unsupported (110) nanosheet comprising 6 cationic layers of t-Hf0.5Zr0.5O2 (P42/nmc), indexed on a 3.6 × 3.6 × 5.2 Å cell, Hf and Zr in alternate planes, with 1 HF taken up on each face per 26 Å² cell by r2SCAN+rVV10 (remark: not checked against measurements; it may have no barrier to the lower form; only metastable) => mean surface M–(μ_2-OH) distance 2.21 angstrom, mean QTAIM charge of surface OH with 2 nearest-neighbour cations -0.69 e
freestanding HfO2 membrane with (010) faces and 6 cation layers, derived from the polar oIII polymorph (Pca2_1), polar axis c, with 1 H2O taken up on each face per 26 Å² cell by r2SCAN+rVV10 (remark: not checked against measurements) => mean surface M–(μ_2-OH) distance 2.09 angstrom, mean QTAIM charge of surface OH with 2 nearest-neighbour cations -0.66 e
freestanding ZrO2 membrane with (101) faces and 8 cation layers, derived from the polar oIII polymorph (Pca2_1), polar axis c, with 3 H2O taken up on each face and 1 × (H⁺ taken off on the positive face and H⁺ added on the negative face) per 37 Å² cell by r2SCAN+rVV10 (remark: not checked against measurements) => average cation–OH bond length for 2-fold coordinated OH on the positive polar surface 2.29 angstrom, avg. Bader partial charge of OH (bound to 2 cations, positive polar surface) -0.71 e, average cation–OH bond length for 3-fold coordinated OH on the positive polar surface 2.31 angstrom, avg. Bader partial charge of OH (bound to 3 cations, positive polar surface) -0.70 e, mean M–(μ_1-H2O) distance on the P+ side 2.29 angstrom, avg. Bader partial charge of H2O (bound to 1 cation, positive polar surface) -0.01 e